Calculated properties

Crystal  Space group  Method  Calculated E<sub>gap</sub> [eV]
SnSiGe2  P3m1  DFT-LDA  0.00